We ran PBEsol on the band of the bend of OH bonded to La and Si (one mode per cell) at the reacting site after the step La-O-H* + Hf(NMe2)4 → La-O-Hf(NMe2)3* + HNMe2 (earlier: LaCp3 binds at O-H and loses Cp as CpH, then H2O replaces the grafted group's Cp with OH, releasing CpH (twice)) on hydroxylated (101) face of α-cristobalite SiO$_{2}$ with 4.9 OH nm⁻² present as single silanols (1.6 nm² cell) (remark: such values missed their lab check in r2SCAN+rVV10; another conformer than in r2SCAN+rVV10; other bonds also changed, which the equation doesn't show; the product may have lower forms) and found that its harmonic wavenumber is 1002 cm-1.